Simulation summary

Crystal & Case & Method & Remark & Electronic part (gas phase) of the Gibbs activation barrier at 25 °C [kJ mol⁻¹] & Continuum solvation contribution to the Gibbs energy of activation at 25 °C [kJ mol⁻¹] & ZPE part of the Gibbs barrier (25 °C) [kJ mol⁻¹] & Thermal enthalpy contribution to ΔG‡ at 25 °C [kJ mol⁻¹] & −TΔS‡ at 25 °C [kJ mol⁻¹] \\
\hline
Ga-Sb bond breaking by HCl(aq) in GaSb modeled as a GaCl$_{2}$(H$_{2}$O)-SbH$_{2}$ cluster & route starting with metal binding of the new group, in 1 M pre-associated etchant with 3 extra explicit solvent waters & ωB97M-V/SMD//B3LYP-D4 & this method missed its lab check; the metal has fewer neighbors than in many solids, so may react far more easily than its film; the metal may hold too few waters; ωB97M-V's barriers on metals are below measured ones & 105.2 & -23.4 & -12.2 & -1.4 & 2.2 \\
the aqueous cleavage of the Ge-H bond of GeH3-H by F⁻ & 3 further explicit waters, etchant at 1 mol/L, direct path with no adduct & ωB97M-V/SMD//B3LYP-D4 & this method missed its lab check; ωB97M-V's barriers for Ge and SiGe are far above those from measured etch rates & 82.7 & 46.2 & -1.5 & -1.3 & 44.5 \\